Computed values

Calculations on a Si dangling bond (backed by three O) near the interface of nitrided SiO2 on Si(001) (5.9 Å into the amorphous SiO2 from interface 1) with HISS (remark: one site in one model; shallow levels aren't counted) yield a ground-state charge state in the p-type limit (E_F at the Si VBM) of 1 e and a stable charge state at the Si CBM of 0.00 e.
With DFT (r2SCAN), we obtain for interstitial H near the Si4O5N2/Si(001) interface (bonded to 2 Si (charge +1) or 1 Si (charge -1), 2.5 Å into Si from interface 2) (remark: one site in one model; shallow levels aren't counted; its depth differs with its charge) a ground-state charge state in the p-type limit (E_F at the Si VBM) of 1 e and a stable charge state at the Si CBM of -1 e.
With DFT (r2SCAN), we obtain for V_N defect in the interface region of Si3N4 on Si(001) (interface 2, depth 4.3 Å into a-Si3N4, 3 silicon neighbors) (remark: one site in one model; shallow levels aren't counted) a ground-state charge state in the p-type limit (E_F at the Si VBM) of 1 e and a stable charge state at the Si CBM of 0.00 e.
Calculations on an O vacancy near the interface of HfO2/SiO2 on Si(001) (0.1 Å into the amorphous HfO2 from interface 2, the first interface of SiO2 with HfO2, at a site bonded to 2 Hf + 1 Si) with HISS (remark: one site in one model; shallow levels aren't counted; a nearby site is lower; a lower state of another sort isn't counted; the defect moves or rebonds away from this site; includes a wider rearrangement of the stack; a lower structure may be missing) yield a ground-state charge state in the p-type limit (E_F at the Si VBM) of 2 e and a stable charge state at the Si CBM of 0.00 e.
Calculations on Si dangling bond with two Si and one O back bonds near the Si(001)/HfO2 interface (at a depth of 0.6 Å in Si, measured from interface 2 between its lower (001) face and HfO2) with HISS (remark: one site in one model; shallow levels aren't counted) yield a ground-state charge state in the p-type limit (E_F at the Si VBM) of 1 e and a stable charge state at the Si CBM of -1 e.
With HISS, we obtain for a vacant O site with F introduced at the defect near the boundary between Al2O3 and (001)-oriented Si (0.2 Å into the amorphous Al2O3 from interface 1, the upper (001) face of Si against Al2O3) (remark: one site in one model; shallow levels aren't counted) a ground-state charge state in the p-type limit (E_F at the Si VBM) of 1 e and a stable charge state at the Si CBM of -1 e.